At the DD-r2SCANH with spin-orbit coupling level, gallium rhodium oxide (GaRh$_3$O$_6$) (R3) shows a minimum direct energy gap less the fundamental gap with the dielectric-dependent hybrid DD-r²SCANH of 0.16 eV.
According to DD-r2SCANH with spin-orbit coupling, sodium thallium silver fluoride (Na$_2$TlAgF$_6$) (R3) has a minimum direct energy gap less the fundamental gap with the dielectric-dependent hybrid DD-r²SCANH of 0.07 eV.
At the DD-r2SCANH with spin-orbit coupling level, BaSnBrCl3 (P21/m) shows a minimum direct energy gap less the fundamental gap with the dielectric-dependent hybrid DD-r²SCANH of 0.10 eV.
According to DD-r2SCANH with spin-orbit coupling, Hg$_2$GaTe$_3$I (P1) has a minimum direct energy gap less the fundamental gap with the dielectric-dependent hybrid DD-r²SCANH of 0.00 eV.
At the DD-r2SCANH with spin-orbit coupling level, Mg$_5$CdTe$_2$O$_{12}$ (P1) shows a minimum direct energy gap less the fundamental gap with the dielectric-dependent hybrid DD-r²SCANH of 0.07 eV.
According to DD-r2SCANH with spin-orbit coupling, gamma-CuI (F-43m) has a minimum direct energy gap less the fundamental gap with the dielectric-dependent hybrid DD-r²SCANH of 0.00 eV.
According to DD-r2SCANH, CaAlSiH (P3m1) has a minimum direct energy gap less the fundamental gap with the dielectric-dependent hybrid DD-r²SCANH of 0.81 eV.
At the DD-r2SCANH level, K5Ti3O6F5 (P21) shows a minimum direct energy gap less the fundamental gap with the dielectric-dependent hybrid DD-r²SCANH of 0.00 eV.